Simulation summary

TiRhCu4 (F-43m)
functional: SCAN
E_f: -0.22 eV atom⁻¹

Cs3InCl6 (R-3)
functional: HSE06
E_f: -1.82 eV atom⁻¹

Zn4Bi2IBr (I-4)
functional: LDA
E_f: -0.16 eV atom⁻¹

Ga2BAlN3As (Pm, No. 6)
functional: r2SCAN
E_f: -0.64 eV atom⁻¹

YInO2S (P4mm, No. 99)
functional: LAK
E_f: -2.57 eV atom⁻¹

Mg2CdHgTe4 (I-4, No. 82)
functional: r2SCAN
E_f: -0.71 eV atom⁻¹

Sr2SI2 (R-3m)
functional: vdW-DF3-opt2
E_f: -2.15 eV atom⁻¹

KMg2Cd2As3 (R-3m, No. 166)
functional: PBEsol
E_f: -0.44 eV atom⁻¹

Rb2PdCuCl6 (Fm-3m, No. 225)
functional: r2SCAN
E_f: -1.36 eV atom⁻¹

Hf2PdAg3 (P4mm, No. 99)
functional: HSE06
remark: doubtful: it includes the strain energy of another functional's geometry
E_f: -0.27 eV atom⁻¹

AlBNAs (Pmm2, No. 25)
functional: PET-MAD-S 1.6 (machine-learned potential)
E_f: -0.22 eV atom⁻¹

TiPdAl (P63/mmc, No. 194)
functional: optB88-vdW
E_f: -0.69 eV atom⁻¹

Hg2SnGeAs4 (I-4, No. 82)
functional: PBEsol+D3(BJ)
remark: doubtful: it includes the strain energy of another functional's geometry
E_f: 0.07 eV atom⁻¹

In2BiSb3Te2 (P1, No. 1)
functional: PET-OMat-S (machine-learned potential)
E_f: -0.11 eV atom⁻¹

AlAsGeSe (P3m1, No. 156)
functional: PBEsol+D3(BJ)
E_f: -0.30 eV atom⁻¹

Sc2CuAgSn2S6 (Cm, No. 8)
functional: PBEsol
E_f: -1.01 eV atom⁻¹

wurtzite mercuric selenide
functional: PET-OMAD-S (machine-learned potential)
E_f: -0.20 eV atom⁻¹
measured: HgSe (sphalerite, F-43m): formation enthalpy = -58.6 kJ/mol

Y2CuAl (Fm-3m, No. 225)
functional: HSE06
E_f: -0.38 eV atom⁻¹

Rb2Au6SiGe (R3m, No. 160)
functional: optB88-vdW
E_f: -0.21 eV atom⁻¹

KIO3 (potassium iodate) (Pmn21, No. 31)
functional: mBEEF
E_f: -1.18 eV atom⁻¹
measured: KIO3 (P1): formation enthalpy = -508 kJ/mol, or -1.05 eV/atom (298 K)

InGa4N4Sb (R3m)
functional: PBEsol
E_f: -0.37 eV atom⁻¹

LiNCO (Cmcm, No. 63)
functional: HSE06+D3(BJ)
E_f: -0.24 eV atom⁻¹

Ge4RuP4 (P1, No. 1)
functional: LDA
remark: doubtful: it includes the strain energy of another functional's geometry
E_f: -0.26 eV atom⁻¹

V2Pt (Fmmm)
functional: PET-MAD-S 1.6 (machine-learned potential)
E_f: -0.40 eV atom⁻¹